{"formula": "c-boron nitride", "case": "magnesium incorporated on the boron sublattice next to carbon incorporated on the nitrogen sublattice (Mg(B)–C(N)), +1 charge state, S = 1/2, symmetry close to C1", "xc": "r²SCAN on HSE06 geometries", "remark": "probably depends on the cell's size", "net spin on all the B atoms [electrons]": -0.01, "net spin on all the C atoms [electrons]": 0.02, "net spin on all the Mg atoms [electrons]": 0.01, "net spin on all the N atoms [electrons]": 0.98}